Calculated properties

Crystal & Case & Theory & Remark & Result \\
\hline
amorphous Ga-Zn oxide (Ga:Zn = 5:1) & O atom (bonded to 3 Ga; 2.62 Å from the defect) at interstitial H (charge +1; as a hydroxyl; nearest metals Ga at 2.4 Å, Ga at 2.4 Å, Ga at 2.6 Å, Zn at 2.7 Å and Zn at 3.1 Å) & r2SCAN & such values missed their lab check; a learned potential made the glass; the sign means little, as η is near 1 & ¹⁷O C_Q 4.73 MHz; asymmetry parameter η of the electric field gradient tensor 0.97 \\
amorphous In-Ga-Zn-O (In:Ga:Zn = 1:1:4) & O atom (bonded to 1 Ga and 3 Zn; 2.41 Å from the defect) at an O vacancy (charge 0; the missing O was bonded to 2 In and 2 Zn; nearest metals In at 1.5 Å, Zn at 1.8 Å, Zn at 2.2 Å, Ga at 3.0 Å and In at 3.1 Å) & LAK on r2SCAN geometries & such values missed their lab check; a learned potential made the glass & ¹⁷O C_Q 3.45 MHz \\
amorphous In-Zn oxide (In:Zn = 1:1) & O atom (bonded to 2 In and 2 Zn; 3.13 Å from the defect) at an O vacancy (charge 0; the missing O was bonded to 3 In; nearest metals In at 2.0 Å, In at 2.3 Å, In at 2.6 Å, Zn at 3.2 Å and Zn at 3.3 Å) & r2SCAN & such values missed their lab check; a learned potential made the glass; it may ionize in a larger cell & ¹⁷O C_Q 2.65 MHz; asymmetry parameter η of the electric field gradient tensor 0.48 \\
amorphous In-Ga-Zn-O (In:Ga:Zn = 10:1:1) & O atom (bonded to 3 In at 2.06 to 2.12 Å) (the lower in coupling of 2 such), defect-free, quenched sample 6 & r2SCAN with semicore states & such values missed their lab check; a learned potential made the glass & ¹⁷O C_Q 4.38 MHz \\
amorphous In-Ga-Zn oxide (In:Ga:Zn = 2:1:3) & O atom (bonded to 3 In and 1 Zn at 1.99 to 2.29 Å), defect-free, quenched sample 4 & r2SCAN with semicore states & such values missed their lab check; a learned potential made the glass & ¹⁷O C_Q 2.52 MHz \\
amorphous Ga-Zn oxide (Ga:Zn = 1:1) & O atom (bonded to 1 Ga and 3 Zn; to 1 Ga and 2 Zn without the defect; 3.30 Å from the defect) at interstitial H (charge -1; as a hydroxyl; nearest metals Zn at 2.4 Å, Zn at 2.4 Å, Zn at 2.5 Å, Zn at 2.6 Å and Ga at 2.7 Å) & HSE06 on r2SCAN geometries & such values missed their lab check; a learned potential made the glass; metals trap two of the electrons; includes a lasting rearrangement of the glass & ¹⁷O C_Q -2.70 MHz \\
amorphous In-Ga-Zn-O (In:Ga:Zn = 5:1:3) & O atom (bonded to 4 In; to 3 In without the defect; 2.97 Å from the defect) at an O vacancy holding one H (charge -1; as H on metal; the missing O was bonded to 2 In and 2 Zn; nearest metals In at 1.7 Å, In at 2.0 Å, Zn at 2.3 Å, Zn at 2.9 Å and Ga at 3.6 Å) & LAK on r2SCAN geometries & such values missed their lab check; a learned potential made the glass; it may ionize in a larger cell; metals trap two of the electrons, and in HSE06 such forms are almost never as stable as charge +1 & ¹⁷O C_Q 1.56 MHz \\
non-crystalline In-Ga oxide of metal composition In:Ga = 1:5 & O atom (bonded to 1 In and 2 Ga; 3.92 Å from the defect) at an O vacancy (charge 0; the missing O was bonded to 3 Ga; nearest metals Ga at 1.9 Å, Ga at 2.2 Å, Ga at 2.4 Å, Ga at 2.6 Å and Ga at 3.9 Å) & LAK on r2SCAN geometries & such values missed their lab check; a learned potential made the glass & ¹⁷O C_Q 5.88 MHz \\
amorphous Ga-Zn oxide (Ga:Zn = 2:1) & O atom (bonded to 2 Ga and 1 Zn; 3.06 Å from the defect) at interstitial H (charge -1; as a hydroxyl; nearest metals Ga at 2.4 Å, Zn at 2.5 Å, Zn at 2.7 Å, Ga at 3.2 Å and Ga at 3.2 Å) & LAK on r2SCAN geometries & such values missed their lab check; a learned potential made the glass; metals trap two of the electrons & ¹⁷O C_Q 4.19 MHz \\
amorphous In-Ga-Zn oxide (In:Ga:Zn = 1:3:6) & O atom (bonded to 1 In and 3 Zn; 2.84 Å from the defect) at an O vacancy (charge +2; the missing O was bonded to 1 In and 3 Zn; nearest metals Zn at 2.0 Å, Zn at 2.0 Å, In at 2.4 Å, Zn at 2.5 Å and Zn at 2.9 Å) & r2SCAN & such values missed their lab check; a learned potential made the glass & ¹⁷O C_Q -3.25 MHz; asymmetry parameter η of the electric field gradient tensor 0.58 \\
non-crystalline In-Ga oxide of metal composition In:Ga = 3:1 & O atom (bonded to 3 In and 1 Ga; to 2 In and 2 Ga without the defect; 3.52 Å from the defect) at an O vacancy (charge +2; the missing O was bonded to 2 In and 2 Ga; nearest metals Ga at 2.3 Å, In at 2.3 Å, Ga at 2.4 Å, In at 2.6 Å and Ga at 3.4 Å) & LAK on r2SCAN geometries & such values missed their lab check; a learned potential made the glass; includes a lasting rearrangement of the glass; the sign means little, as η is near 1 & ¹⁷O C_Q 2.44 MHz \\
amorphous In-Ga-Zn-O (In:Ga:Zn = 4:1:1) & O atom (bonded to 2 In and 1 Ga; 3.52 Å from the defect) at an O vacancy holding two H (charge 0; as two H on metals; the missing O was bonded to 3 In; nearest metals In at 2.1 Å, In at 2.2 Å, In at 2.2 Å, In at 3.0 Å and In at 3.4 Å) & HSE06 on r2SCAN geometries & such values missed their lab check; a learned potential made the glass & ¹⁷O C_Q 4.35 MHz \\